DFT results

[the study of adsorption in HSE06 (starting from r2SCAN's structures)] ilmenite-type CuO₃V (0001) (space group R3̄): HSE06 adsorption energy of CO = -1.11 eV, HSE06 adsorption energy of H₂O = -0.55 eV, CO adsorption energy minus H₂O adsorption energy with the HSE06 hybrid functional = -0.56 eV
[r²SCAN] La2NiO4 (space group P42/ncm): K0 = 136 GPa
[r²SCAN] AlCo₄Y (space group Cccm): ΔHf = -0.21 eV/atom
[r2SCAN+rVV10] Pt₂Sb₃Te (space group Pc): K0 = 114 GPa
[r²SCAN] N₇Ti₅ (space group P4/mmm): cell volume per atom = 10.2 Å³/atom
[r²SCAN] Au₃CaCuSi₄Y₃ (space group P6₃/mmc): K0 = 97 GPa
[r²SCAN] Be₁₂Hf₁₃Te₁₂ (001) (space group Pmmn) (remark: on (001), next to Hf): kinetic barrier to dissociative adsorption of CH₄ gas with the r2SCAN meta-GGA = 0.21 eV, DFT-r2SCAN reaction barrier for CH₄ dissociation from the adsorbed molecular precursor = 0.49 eV, CH₄ dissociation TS energy (r2SCAN) = 0.21 eV, CH₄ dissociated-state energy with the fragments next to each other (r2SCAN meta-GGA) = -1.28 eV
[r²SCAN] O₂RbSc (101) (space group P2₁2₁2₁) (remark: perhaps lowered by a distortion): γ_surf = 0.92 J/m2